gaseous SiMe2F(NHSiMe3), name: fluorodimethyl(trimethylsilylamino)silane / binary-encounter-Bethe (BEB) theory on G0W0 levels//ωB97X-D3(BJ) (remark: this method missed its lab check) / peak total electron-impact ionization cross section: 25.4 Å²